{"compound": "reaction of adsorbed SiF with adsorbed H to give adsorbed HF and adsorbed Si on the Si-terminated (110) surface of Mo3Si", "method": "optB88-vdW//rev-vdW-DF2", "remark": "not checked against measurements", "reaction energy (each species adsorbed separately) [eV]": 1.01}
{"compound": "α-cristobalite SiO2 cut along the (101) plane and hydroxylated to 4.9 Q³ Si–OH groups per nm²", "system": "etch step (*O)SiF3 + CF4(g) → *OCF3 + SiF4(g) (CF4 breaking the last Si-O back bond; once the site has reacted with 2 HF), cell area 1.63 nm²", "method": "transition-state theory on RPBE//r2SCAN+rVV10", "remark": "r2SCAN+rVV10 missed its lab check on barriers", "log10 of the rate of crossing the barrier in s⁻¹ (from the gas at 1 Torr, per free site, 25 °C)": -66.9, "log10 of the rate of crossing the barrier in s⁻¹ (from the gas at 1 Torr, per free site, 250 °C)": -38.1, "log10 of the rate of crossing the barrier in s⁻¹ (from the gas at 1 Torr, per free site, 600 °C)": -22.6}
{"compound": "Zn-W co-doped wurtzite AlN with 25% Zn and 8.33% W on the cation sites", "system": "stress-free, Al32Zn12W4N48 SQS supercell, one configuration", "method": "HSE", "longitudinal sound speed along c at open circuit [km/s]": 8.16}
{"compound": "bis(1-dimethylamino-2-methyl-2-propoxo)germanium adsorbed on bare Cu(111)", "system": "coverage 0.67 per nm², intact", "method": "vdW-DF2", "shortest bond from adsorbate Ge to surface Cu [Å]": 2.62}
{"compound": "the reaction CCO* → C2* + O* on W(110)", "method": "optB88-vdW//rev-vdW-DF2", "remark": "the same calculation in rev-vdW-DF2 missed its lab check", "activation barrier from the adsorbed reactant [eV]": 0.58}
{"compound": "Si(110), with one H on each top Si atom", "system": "etch step (*Si)(*SiH)2SiH + CF2(g) → (*Si)(*SiH)SiH-CF2-*SiH (CF2 inserting into the Si-Si chain bond), 1.25 nm² cell", "method": "transition-state theory on rev-vdW-DF2//r2SCAN+rVV10", "remark": "r2SCAN+rVV10 missed its lab check on barriers", "log10 of the rate of crossing the barrier in s⁻¹ (from the gas at 1 Torr, per free site, 25 °C)": -2.9, "log10 of the rate of crossing the barrier in s⁻¹ (from the gas at 1 Torr, per free site, 250 °C)": -1.1, "log10 of the rate of crossing the barrier in s⁻¹ (from the gas at 1 Torr, per free site, 600 °C)": -0.1, "log10 of the rate constant of crossing the barrier in s⁻¹ (from the adsorbed state, 25 °C)": 5.4}
{"compound": "amorphous HfO2 with 6.7 OH per nm²", "system": "reaction C4H10O3P* + H2O → BuPO3H2 + OH* at a full inhibitor layer of butylphosphonic acid (bound by BuPO3H2 + OH* → PC4H10O3* + H2O; 3.3 per nm²), 1.19 nm² cell", "method": "r2SCAN+rVV10", "remark": "one patch of a glass that a learned potential made; the saddle may be that of another motion", "Bader charge of the reacting H atom at the transition state [e]": 0.64}
{"compound": "reaction of NbF5 with SiHCl3 to form Nb(SiCl3)F4 and HF in the gas phase", "method": "CCSD(T)//ωB97X-D3(BJ)", "remark": "not checked against measurements", "reaction enthalpy at 298 K [kJ/mol]": 159.1}